Simulation summary

unimolecular rate theory on r2SCAN-D4//PBE0-D3(BJ) gives gaseous Pt(PF3)4 (partial pressure 10 Pa in 100 Pa of N2) (remark: the same calculation in ωB97M-V missed its lab check on main-group rates) a log₁₀ k_uni,tot (s⁻¹), upper bound for one-step decomposition at T = 100 °C of 2.6.